DFT results

(101) AgFeS2O8 surface (#12), outermost layer O, subsurface O and 2 O; r²SCAN+U; tensile surface stress averaged over directions 1.2 N/m
(103) InAu2Y3 surface (#123), outermost layer Y, subsurface YAu2In; r2SCAN; tensile surface stress averaged over directions 1.5 N/m